Simulation summary

r²SCAN+rVV10 run on adsorbate-free Cu (100) facet, Si atom (in Cl5Si2; bonded to 3 Cl and Si) of reacted Si2Cl6 (split into Cl5Si2 (on Cu) and Cl (on Cu)), adsorption density 0.99 nm⁻² (remark: other products may be lower) finished: smallest bond length d(Si–Cl) = 2.04 Å, max. Si-Cl bond distance = 2.09 Å, length of the Si–Si bond = 2.38 Å, vertical distance above the highest heavy atom of the adsorbate-free surface = 3.1 Å
r²SCAN+rVV10 run on AlN(10-10), with one OH on each top Al and one H on each top N, Si atom (in Cl5Si2; bonded to 2 Cl and Si, and to O of the surface) of the adsorbed product of the step O-H* + Si2Cl6 → O-Si(SiCl3)Cl2* + HCl (SiCl3 = trichlorosilyl), coverage 1.08 per nm² (remark: the surface is metastable, as it has a lower form; the product may have lower forms) finished: smallest bond length d(Si–Cl) = 2.06 Å, max. Si-Cl bond distance = 2.07 Å, length of the Si–Si bond = 2.35 Å, Si–O bond length to the surface = 1.59 Å, vertical distance above the highest heavy atom of the adsorbate-free surface = 1.5 Å